DFT results

| Compound | System | Theory | Clamped-ion e33 [C/m2] | e33 − e33^(0), with e33^(0) the clamped-ion term [C/m2] | Elastic stiffness coefficient C33, clamped-ion contribution [GPa] |
|---|---|---|---|---|---|
| Pca2_1 Hf0.5Zr0.5O2:(La,Al) with 3.12% La and 3.12% Al on the cation sublattice and 1.56% charge-compensating V_O on the O sublattice | fully relaxed (zero stress), one Hf15Zr15LaAlO63 SQS realization, single ferroelectric domain, Voigt axes 1 ∥ long lattice vector and 3 ∥ P counted from fluorite | r2SCAN+rVV10 | 0.55 | -2.23 | 421 |